Computed values

Crystal & Symmetry & Case & Theory & d_min(O-Si) [Å] & Distance from O to the nearest ideal Si lattice site (vacant) [Å] \\
\hline
NbSi2 & P6222 & O trapped at a vacancy of Si, O next to 1 Si & r2SCAN & 1.69 & 1.05 \\